isolated Ru adatom on Ta(110) with 25% Cu in the top layer; r2SCAN+rVV10 (remark: the added element's arrangement is assumed); distance to the nearest Ta atom (at its lowest site): 2.39 Å; height above the clean surface's outermost atom (at its lowest site): 1.26 Å; Bader charge (at its lowest site): -0.93 e; magnitude of its Hirshfeld spin moment (at its lowest site): 0.00 μB